HSE06 gives TlScF6 (R-3) (remark: doubtful: it relaxed to a cell whose proportions differ from the given one's by over 8%) a calculated direct gap E<sub>g</sub>,dir of 6.453 eV and a harmonic mean of the directional hole effective masses of 1.432 mₑ.

r2SCAN gives CsRbO2 (C2221) (C2 order with 75% unlike pairs) a calculated band gap of 2.41 eV.

DD-r²SCANH predicts that C4H3BrN2 (P21/c) has a calculated direct gap E<sub>g</sub>,dir of 6.102 eV.

r²SCAN+D3(BJ)-ATM predicts that C<sub>8</sub>H<sub>10</sub>O<sub>4</sub> (P2<sub>1</sub>) has a formation energy of -0.44 eV per atom.

BEEF-vdW gives P<sub>2</sub>Se<sub>5</sub> (C2/m) (remark: doubtful: it includes the strain energy of another functional's geometry) a formation energy of 0.06 eV per atom.

PET-MAD-S 1.6 (machine-learned potential) gives Li<sub>5</sub>HF<sub>4</sub> (C2/m) a bulk modulus of 64 GPa.

PBEsol predicts that Co<sub>4</sub>ZnAl<sub>3</sub> (P4/mmm) has a bulk modulus of 193 GPa.

r²SCAN+D3(BJ) predicts that Sr<sub>2</sub>MgCl<sub>6</sub> (C2/m) has a volume of 24.7 Å^3/atom.

PBEsol gives RhNiAgIr<sub>3</sub> (Amm2) a D(E) averaged from about 0.2 eV below to about 0.2 eV above E<sub>F</sub> of 1.366 states/eV per atom.

PBEsol predicts that MgLa<sub>2</sub>ZrO<sub>6</sub> (R-3) (+1.5% isotropic strain within the (0001) plane) (remark: doubtful) has an electron band mass of 2.02 mₑ.

LDA+U+SOC gives GdRhGa (P-62m) a D(E) averaged from about 0.2 eV below to about 0.2 eV above E<sub>F</sub> of 0.644 states/eV per atom, a highest spin moment of any atom of 6.886 μ_B and a maximum magnitude of the site-projected orbital moment of 0.010 μ_B.

PET-MAD-S 1.6+D3(BJ) (machine-learned potential) gives CSe<sub>2</sub> (Pbcn) (2 GPa) a H − H(P42/mnm) of -16.45 meV per atom.

PBEsol predicts that c-Na<sub>3</sub>SbS<sub>4</sub> has a static relative permittivity of 12.9.

PBEsol predicts that Pt<sub>4</sub>Ag<sub>3</sub>Sn (I4/mmm) (+1.2% isotropic strain within the (110) plane) (remark: doubtful: the k-mesh, or the interpolation on it, may be too coarse) has a D(E) averaged from about 0.2 eV below to about 0.2 eV above E<sub>F</sub> of 0.356 states/eV per atom.

SG4 predicts that Cu<sub>2</sub>CdSiSe<sub>2</sub>Te<sub>2</sub> (Fmm2) has a θ<sub>D</sub>^el of 224.9 K.

r2SCAN gives Pu (Fddd) (+2.4% isotropic strain within the (010) plane) a calculated band gap of 0.00 eV. In experiments on unstrained Pu (γ, orthorhombic, Fddd), the band gap is 0 eV (metallic, no gap).

HSE06@PBE predicts that ordered GaSe<sub>0.75</sub>S<sub>0.25</sub> (Cm) (+2.25% [010]/[100] shear strain) has a calculated direct gap E<sub>g</sub>,dir of 1.888 eV.

PBEsol predicts that FeTi2Ge2 (P4/mbm) has a magnetic moment of 0.22 Bohr magnetons per atom.

RPA@PBEsol gives Mn<sub>2</sub>Ag (I4/mmm) (remark: not the ground state; doubtful: it includes the strain energy of another functional's geometry) a formation energy of 0.20 eV per atom.

r2SCAN gives La<sub>4</sub>RuAg<sub>2</sub> (C2/m) (6 GPa) (remark: doubtful: two programs disagree under PBEsol) a cell length a of 11.07 Å.

optPBE-vdW predicts that Zr<sub>5</sub>Ni<sub>4</sub>Al (P4/m) has a calculated band gap of 0.00 eV.

r2SCAN predicts that NaAuF4 (P4/mmm) has a ρ of 4.322 g/cm³, a mean distance to the closest neighbouring atom of 2.235 Å, a cell length a of 4.228 Å, a unit cell dimension c of 6.362 Å and a Na-site bond length averaged over the 8 nearest neighbours of 3.219 Å. In experiments on NaAuF4 (KBrF4 type, I4/mcm), the density is 5.88 g/cm³ (powder, X-ray density).

LDA gives CuNbS3 (R-3) a volume of 16.9 Å^3/atom.

PET-OMat-S (machine-learned potential) predicts that HfIr (P4/mmm) has an elastic tensor component C<sub>44</sub> of 60.72 GPa, an isotropic Poisson ratio (VRH) of 0.371, a longitudinal sound speed in the polycrystalline material of 3.980 km/s, a transverse sound velocity v<sub>t</sub> of the polycrystalline aggregate of 1.801 km/s and a θ<sub>D</sub>^el of 233.0 K.